First-principles data

thermal ALD of WSi2 on Si-terminated tetragonal WSi2(112) from WOCl4, then SiH4, doses: 10 Pa for 2 s then 100 Pa for 10 s, with 5 s purges
functional: a mean-field microkinetic model on r2SCAN+rVV10//rev-vdW-DF2 (worse than guessing on published processes)
remark: this model missed its lab check; some by-products' volatility is assumed; saturation is unsure, as dense layers rebuild the surface; no growth of WSi2, with solid SiO2 favoured; that may be false, as this functional puts deposition too far uphill
net per-cycle Si growth at 100 °C: 0.00 atoms/nm²
net per-cycle W growth at 100 °C: 0.00 atoms/nm²
net per-cycle Si growth at 200 °C: 0.00 atoms/nm²
net per-cycle W growth at 200 °C: 0.00 atoms/nm²
net per-cycle Si growth at 400 °C: 0.00 atoms/nm²
net per-cycle W growth at 400 °C: 0.00 atoms/nm²